DFT results

Formula, Case, Theory, Remark, Result
amorphous 1:3:6 indium-gallium-zinc oxide, "Zn atom (bonded to 4 O at 1.88 to 2.04 Å), quenched, defect-free, sample ID 3", LAK on r2SCAN geometries, "such values missed their lab check; a learned potential made the glass; the sign means little, as η is near 1", ⁶⁷Zn quadrupole coupling C_Q (eQV_zz/h) -22.5 MHz
a-InGaZnO4, "Zn atom (with a share of the trapped electrons; neighbours O at 1.99, 2.00 and 2.18 Å; nearest metal Ga at 2.51 Å; 1.81 Å from the defect) at an O vacancy (charge 0; the missing O was bonded to 1 In, 1 Ga and 2 Zn; nearest metals Ga at 1.7 Å, Zn at 1.8 Å, Zn at 2.3 Å, In at 2.4 Å and Zn at 3.2 Å)", r²SCAN, "such values missed their lab check; a learned potential made the glass; the sign means little, as η is near 1", ⁶⁷Zn quadrupole coupling C_Q (eQV_zz/h) 17.3 MHz; asymmetry ηQ of the quadrupole coupling tensor 0.99